Calculated properties

Q: What does transition-state theory on r2SCAN+rVV10 give for the reaction O-H* + Mo(NtBu)2(NMe2)2 → O-Mo(NtBu)2(NMe2)* + HNMe2 (Mo(NtBu)2(NMe2)2 = bis(tert-butylimido)bis(dimethylamido)molybdenum) at a full inhibitor layer of (dimethylamino)trimethylsilane (bound by SiMe3(NMe2) + H* → SiC3H9* + C2H7N; 2.8 per nm²) on amorphous SiO2 with 4.1×10¹⁴ OH/cm² (1.45 nm² cell, gas at 10 Pa) (remark: not checked against measurements; one patch of a glass that a learned potential made; the slab has a lower form; with estimated vibrations)?
A: The E_a(from adsorbed state, 250 °C) in the Arrhenius rate law is 2.12 eV, the log₁₀ of the Arrhenius prefactor for the surface reaction starting from the adsorbed state, in s⁻¹, at 250 °C is 7.8, the log k (base 10, k in s⁻¹) for the surface reaction from the adsorbed state at 250 °C is -12.6, the common logarithm of the rate coefficient for the reverse process (per second) at 250 °C is 11.1 and the log10 of the reactive sticking coefficient at 250 °C is -27.0.

Q: What does r2SCAN+rVV10//rev-vdW-DF2 give for the reaction Ir(MeCp)(chd)* + O* → Ir(cyclo[CH2CHCHCHCHCH])(MeCp)* + OH* on Ir(111) (chd: 1,3-cyclohexadiene) (remark: this method puts whole depositions too far uphill)?
A: The reaction energy for separately adsorbed reactants and products is -2.87 eV.